Formula & Symmetry & System & Method & Remark & top zone-centre optical mode [cm⁻¹] \\
\hline
PbSiS4 & I-4, No. 82 & - & PET-OMat-S (machine-learned potential) & without LO-TO splitting & 510 \\
rhombohedral In$_2$Al$_2$P$_3$As & R3m, No. 160 & +3% (0001) biaxial strain & GFN1-xTB (tight binding) & without LO-TO splitting & 379 \\
tetragonal CsRbBr$_2$F$_2$ & I4mm, No. 107 & - & optPBE-vdW & without LO-TO splitting & 269 \\
MgPdCuGa & F-43m & - & GAM & without LO-TO splitting & 295 \\
cubic Li$_3$VTe$_4$ & P-43m, No. 215 & - & PET-OMAD-S+D3(BJ) (machine-learned potential) & without LO-TO splitting & 451 \\
NbRu7 & Fmm2 & - & GFN1-xTB (tight binding) & without LO-TO splitting & 232 \\
cubic BaAlF$_6$ & Fm-3m, No. 225 & - & r2SCAN meta-GGA & without LO-TO splitting & 585 \\
trigonal lithium hexafluorostannate (Li$_2$SnF$_6$) & P-31m, No. 162 & - & GGA-PBEsol & without LO-TO splitting & 550 \\
rhombohedral CaCd$_2$ZnSe$_4$ & R3m, No. 160 & - & PET-MAD-S 1.6 (machine-learned potential) & without LO-TO splitting & 256 \\
RuPSe & P21/c & - & r2SCAN meta-GGA & without LO-TO splitting & 382 \\
Ta3AlC2 & P63/mmc & +1.5% uniaxial strain along [0001], other dimensions held & PET-OMAD-S (machine-learned potential) & without LO-TO splitting & 642 \\
VWPt6 & P-6m2, No. 187 & - & GGA-PBEsol & without LO-TO splitting & 209 \\